DFT results

r2SCAN predicts that LiGaW2O8 (P2/c) has a highest lattice vibrational frequency of 998 1/cm, a ⟨ωph⟩ of 399 1/cm, an equivalent Debye temperature for the first phonon frequency moment of 766 K, a width of the widest forbidden frequency range between phonon bands of 91 1/cm, a zero-point energy (ZPE) of 74.3 meV atom⁻¹ and a constant-volume specific heat (Cv, 298 K) of 0.381 kJ/(kg K). r2SCAN predicts that CuHgSeCl (Pbam) has a highest lattice vibrational frequency of 279 1/cm, a highest long-wavelength LO phonon frequency ωLO of 279 1/cm, a ⟨ωph⟩ of 122 1/cm, an equivalent Debye temperature for the first phonon frequency moment of 234 K, a width of the widest forbidden frequency range between phonon bands of 17 1/cm and a zero-point energy (ZPE) of 22.7 meV atom⁻¹. r2SCAN+rVV10 gives ZnTiF6·6H2O (R-3) a highest lattice vibrational frequency of 3711 1/cm, a highest long-wavelength LO phonon frequency ωLO of 3683 1/cm, a ⟨ωph⟩ of 951 1/cm, an equivalent Debye temperature for the first phonon frequency moment of 1825 K, a width of the widest forbidden frequency range between phonon bands of 1931 1/cm and a zero-point energy (ZPE) of 176.9 meV atom⁻¹. r2SCAN+U gives Co4Nb2O9 (P-3c1) a highest lattice vibrational frequency of 780 1/cm, a ⟨ωph⟩ of 339 1/cm, an equivalent Debye temperature for the first phonon frequency moment of 649 K, a width of the widest forbidden frequency range between phonon bands of 0 1/cm, a zero-point energy (ZPE) of 63.0 meV atom⁻¹ and a constant-volume specific heat (Cv, 298 K) of 0.519 kJ/(kg K). r2SCAN gives Pt3O4 (Pm-3n) (remark: may be too low, without LO-TO splitting) a highest lattice vibrational frequency of 704 1/cm. r2SCAN gives TbCu(SO4)(OH)3 (Pnma) a highest lattice vibrational frequency of 3737 1/cm, a ⟨ωph⟩ of 724 1/cm, an equivalent Debye temperature for the first phonon frequency moment of 1388 K, a width of the widest forbidden frequency range between phonon bands of 2331 1/cm, a zero-point energy (ZPE) of 134.6 meV atom⁻¹ and a constant-volume specific heat (Cv, 298 K) of 0.531 kJ/(kg K). r2SCAN predicts that YPd (Cmcm) has a highest lattice vibrational frequency of 176 1/cm, a ⟨ωph⟩ of 113 1/cm, an equivalent Debye temperature for the first phonon frequency moment of 216 K, a width of the widest forbidden frequency range between phonon bands of 0 1/cm, a zero-point energy (ZPE) of 21.0 meV atom⁻¹ and a constant-volume specific heat (Cv, 298 K) of 0.249 kJ/(kg K). r2SCAN+rVV10 gives BaCa3Se4 (P4/mmm) a highest lattice vibrational frequency of 270 1/cm, a highest long-wavelength LO phonon frequency ωLO of 270 1/cm, a ⟨ωph⟩ of 131 1/cm, an equivalent Debye temperature for the first phonon frequency moment of 251 K, a width of the widest forbidden frequency range between phonon bands of 0 1/cm and a zero-point energy (ZPE) of 24.4 meV atom⁻¹.